Computed values

We ran DFT-HSE06 on AgZnNO4 in No. 82 and found that its computed band gap Eg is 3.41 eV.
We ran SevenNet-0 (machine-learned potential) on gallium(III) telluride (Ga2Te3) in No. 11 and found that its formation energy from the elements is -0.32 eV per atom. Experiment gives Ga2Te3 (F-43m) a formation enthalpy of -193 kJ/mol (298 K, calorimetry).
We ran MACE-MPA-0 (machine-learned potential) on cubic perovskite CsYbCl3 in No. 221 (+0.8% [110] uniaxial strain) and found that its ΔE vs. the undeformed cell is 0.233 meV per atom and its uniaxial stress (+ tensile, − compressive) is 0.288 GPa.
When Bi2SbAsSe2Te4 in Pm is calculated with TASK (remark: doubtful), the hole eff. mass (directional harmonic avg.) is 0.268 mₑ.
We ran DFT-PBEsol on Ti2Mo in No. 139 and found that its density of electronic states g(E) within roughly 0.2 eV on either side of the Fermi level is 1.640 states/eV per atom and its mean magnitude of the group velocity on the Fermi surface is 2.656 10⁵ m/s.
When Y5Co4Cu in No. 123 is calculated with DFT-HSE06, the computed band gap Eg is 0.00 eV.
We ran DFT-PBEsol on W2RhCo in No. 139 and found that its elastic constant C13 is 207.3 GPa, its elastic constant C33 is 512.2 GPa, its elastic constant C44 is 189.2 GPa, its Drude plasma energy ħω_p averaged over directions is 6.693 eV, its ab-plane unscreened plasma frequency is 6.941 eV and its c-axis Drude plasma frequency is 6.167 eV.
When V2N in Pnnm is calculated with DFT-r2SCAN, the density of electronic states g(E) within roughly 0.2 eV on either side of the Fermi level is 0.597 states/eV per atom.